According to PBE0, CaSc2ZrO6 (P4/mmm) has a computed bandgap of 3.33 eV. At the DFT (PBEsol) level, Ba2H3NO6 (P-62m) (uniaxial ε_[0001] = +2%, ε⊥ = 0) shows a conduction-band effective mass of 3.44 m_0.